Computed values

Free holes in SnN2H4F2 (C2/m, monoclinic) was studied in HSE06 with spin–orbit coupling, where its thermoelectric power (TEP) at 600 K with doping of 1e+18 per cubic centimetre equals 748 μV/K, its thermoelectric power (TEP) at 600 K with doping of 1e+19 per cubic centimetre equals 550 μV/K, its thermoelectric power (TEP) at 600 K with doping of 1e+20 per cubic centimetre equals 352 μV/K and its thermoelectric power (TEP) at 600 K with doping of 1e+21 per cubic centimetre equals 152 μV/K.
Electrons as charge carriers in TaCsB2O6 (Pmn21, orthorhombic) was studied in HSE06 with spin–orbit coupling, where its thermoelectric power (TEP) at 600 K with doping of 1e+18 per cubic centimetre equals -586 μV/K, its thermoelectric power (TEP) at 600 K with doping of 1e+19 per cubic centimetre equals -390 μV/K, its thermoelectric power (TEP) at 600 K with doping of 1e+20 per cubic centimetre equals -211 μV/K and its thermoelectric power (TEP) at 600 K with doping of 1e+21 per cubic centimetre equals -76 μV/K.
Within HSE06 with spin–orbit coupling, electrons as charge carriers in ZnCaBaP2 (Cmc21, orthorhombic) is found to have a thermoelectric power (TEP) at 600 K with doping of 1e+18 per cubic centimetre of -485 μV/K, a thermoelectric power (TEP) at 600 K with doping of 1e+19 per cubic centimetre of -290 μV/K and a thermoelectric power (TEP) at 600 K with doping of 1e+20 per cubic centimetre of -121 μV/K.
Free holes in Ca3N2 (C2/m, monoclinic) was studied in HSE06 with spin–orbit coupling, where its thermoelectric power (TEP) at 600 K with doping of 1e+18 per cubic centimetre equals 685 μV/K, its thermoelectric power (TEP) at 600 K with doping of 1e+19 per cubic centimetre equals 487 μV/K, its thermoelectric power (TEP) at 600 K with doping of 1e+20 per cubic centimetre equals 291 μV/K and its thermoelectric power (TEP) at 600 K with doping of 1e+21 per cubic centimetre equals 115 μV/K.
Within HSE06 with spin–orbit coupling, electrons as charge carriers in ScAgSe2 (P-3m1, trigonal) is found to have a thermoelectric power (TEP) at 600 K with doping of 1e+18 per cubic centimetre of -658 μV/K, a thermoelectric power (TEP) at 600 K with doping of 1e+19 per cubic centimetre of -460 μV/K, a thermoelectric power (TEP) at 600 K with doping of 1e+20 per cubic centimetre of -268 μV/K and a thermoelectric power (TEP) at 600 K with doping of 1e+21 per cubic centimetre of -111 μV/K.
Electrons as charge carriers in VCu2AgSe4 (P-42m, tetragonal) was studied in r2SCAN with spin–orbit coupling (remark: The undoped crystal's own electrons and holes change the coefficient by 10 μV/K or more up to 10¹⁸ per cm³ at 600 K and up to 10¹⁹ at 900 K, and the second set's often at heavier doping and lower temperature too. Those values, of which some even have their sign reversed, hang on the gap, and on giving electrons and holes the same relaxation time. r2SCAN usually makes a gap too narrow. HSE06 gives these bands a gap of 1.59 eV), where its thermoelectric power (TEP) at 600 K with doping of 1e+18 per cubic centimetre equals -715 μV/K, its thermoelectric power (TEP) at 600 K with doping of 1e+19 per cubic centimetre equals -578 μV/K, its thermoelectric power (TEP) at 600 K with doping of 1e+20 per cubic centimetre equals -382 μV/K and its thermoelectric power (TEP) at 600 K with doping of 1e+21 per cubic centimetre equals -196 μV/K.
Holes in Sc2Se3 (Fddd) was studied in r2SCAN with spin–orbit coupling (remark: The undoped crystal's own electrons and holes change the coefficient by 10 μV/K or more up to 10¹⁸ per cm³ at 900 K, and the second set's often at heavier doping and lower temperature too. Those values hang on the gap, and on giving electrons and holes the same relaxation time. r2SCAN usually makes a gap too narrow. HSE06 gives these bands a gap of 1.30 eV), where its thermoelectric power (TEP) at 600 K with doping of 1e+18 per cubic centimetre equals 539 μV/K, its thermoelectric power (TEP) at 600 K with doping of 1e+19 per cubic centimetre equals 343 μV/K, its thermoelectric power (TEP) at 600 K with doping of 1e+20 per cubic centimetre equals 162 μV/K and its thermoelectric power (TEP) at 600 K with doping of 1e+21 per cubic centimetre equals 46 μV/K.
Within HSE06 with spin–orbit coupling, electrons as charge carriers in ZrSc3Ag3S8 (R-3m, rhombohedral) is found to have a thermoelectric power (TEP) at 600 K with doping of 1e+18 per cubic centimetre of -729 μV/K, a thermoelectric power (TEP) at 600 K with doping of 1e+19 per cubic centimetre of -531 μV/K, a thermoelectric power (TEP) at 600 K with doping of 1e+20 per cubic centimetre of -338 μV/K and a thermoelectric power (TEP) at 600 K with doping of 1e+21 per cubic centimetre of -166 μV/K.